First-principles data

1. PdAu2Zn (P4mm): PET-OMat-S (machine-learned potential) lowest optical phonon at the zone centre (negative if imaginary) 62.87 cm⁻¹
2. tetragonal TaNbPdNi (P4mm): PBEsol volume 15.1 Å³/atom
3. trigonal PdAuIn2 (P-3m1): HSE12 lowest optical phonon at the zone centre (negative if imaginary) 89.11 cm⁻¹
4. monoclinic Sr4AsSbBr2 (P2/m): PET-OMat-S (machine-learned potential) (remark: without LO-TO splitting) highest zone-center phonon 152 cm-1
5. tetragonal CdHgSe2 (P4/mmm): PET-OMat-S (machine-learned potential) formation energy -0.26 eV/atom
6. cubic V3Mo (Fm-3m): rSCAN density of states within about 0.4 eV of the Fermi level 1.369 states/eV per atom, energy of mixing from Mo and V in the Im-3m structure -66.29 meV/atom
7. tetragonal LaCoP (I41md): PET-OMat-S (machine-learned potential) lowest optical phonon at the zone centre (negative if imaginary) 84.02 cm⁻¹
8. orthorhombic PbGe3 (Cmcm): r2SCAN volume 27.2 Å³/atom
9. trigonal YScAu2Ge2 (P3m1), (0001) biaxial strain, ε = +1.6%: PET-OMat-S (machine-learned potential) volume 20.5 Å³/atom
10. trigonal AgSnGaF6 (P3): ωB97X calculated smallest direct gap 10.06 eV
11. tetragonal In2AlP2As (I-4m2): SCAN calculated band gap 1.25 eV
12. monoclinic BaCaIn2AsP (C2/m), at the lattice parameters of BaCaAg2AsP: PBEsol lowest optical phonon at the zone centre (negative if imaginary) -31.65 cm⁻¹